1. Li2CdGeS3Se in Cm, no. 8: HSE06 elastic Debye temperature 277.4 K
2. full-Heusler Mn2VAl: PBEsol+DMFT largest lasting moment of a d shell in the paramagnet 0.858 μB, largest instantaneous moment of a d shell 2.123 μB, mass enhancement of the quasiparticles 1.964
3. Rh4InAl3 in P4/mmm, no. 123, biaxially strained by -3% in the (001) plane: PET-OMAD-S (machine-learned potential) energy relative to the unstrained cell 10.22 meV/atom, mean in-plane stress, positive in tension -3.955 GPa
4. HfPdNiAl in P63mc, no. 186: SevenNet-0 (machine-learned potential) shear modulus (Hill average) 39.31 GPa, Young's modulus (Hill average) 108.7 GPa, energy relative to the P-3m1 structure -3.09 meV/atom, Poisson's ratio (Hill average) 0.383, longitudinal speed of sound in a polycrystal 4.612 km/s, transverse speed of sound in a polycrystal 2.011 km/s
5. WPd3Rh5 in Imm2, no. 44: SevenNet-l3i5 (machine-learned potential) volume 14.8 Å³ per atom
6. NiAuCuIn in P42/mmc, no. 131: PET-OMat-S (machine-learned potential) volume 15.2 Å³ per atom
7. HfTiVTe6 in P3m1: MS-PBEl density of states within about 0.2 eV of the Fermi level 0.455 states/eV per atom, spin polarisation near the Fermi level 31.91 %, largest spin moment on one atom 1.617 μB
8. Nb2Sn3Ge in Fdd2, no. 43: HISS+SOC density of states within about 0.4 eV of the Fermi level 0.393 states/eV per atom